formula  space group  system  method  remark  result
ordered SnS₁.₅Se₀.₅  Imm2  -  vdW-DF  -  computed band gap 0.8 eV
indium fluoride (InF₃)  Pm3̄m  -  GGA-PBEsol  -  bulk modulus 91 GPa
W₂MoN₃  P6̄m2  -  GGA-PBEsol  -  resistivity times mean free path, ρλ (in the basal plane) 6.064 10⁻¹⁶ Ω m²; resistivity times mean free path, ρλ (along c) 6.158 10⁻¹⁶ Ω m²; Poisson's ratio (Hill average) 0.306; longitudinal speed of sound in a polycrystal 6.657 km/s; transverse speed of sound in a polycrystal 3.519 km/s; elastic Debye temperature 542.5 K
TaSi₃CGe₃  Cm  -  GGA-PBEsol  -  energy of formation 0.4 eV/atom
platinum ditelluride (PtTe₂)  -  two-dimensional structure  PW91  -  ionization energy 4.7 eV
Fe₂Co₃Ni₃  P4̄m2  -  revPBE  -  net moment 1.5 μB/atom
fluorite-type PtSn2  Fm-3m  -  rSCAN  -  density of states within about 0.2 eV of the Fermi level 0.321 states/eV per atom
Hf4ZrC2N3  Imm2  -3% biaxial strain in the (001) plane  GGA-PBE  -  computed band gap 0.0 eV
MnCoPd₃Ni₃  P4̄m2  biaxially strained by +3% in the (100) plane  GGA-PBE  -  net moment 1.1 μB/atom
BiNbSe₄  Cmmm  -  AM05  -  energy of formation -0.3 eV/atom
ordered Sn₀.₂Si₀.₈C  P3m1  -  GFN1-xTB (tight binding)  -  hole mass (harmonic mean over directions) 1.168 m_e; shear modulus (Hill average) 121.6 GPa; Young's modulus (Hill average) 303.3 GPa; elastic constant C11 399.4 GPa; elastic constant C12 125.4 GPa
GaAl₂AsSb₂  Imm2  -  GGA-PBEsol  without LO-TO splitting  top optical phonon 347 cm-1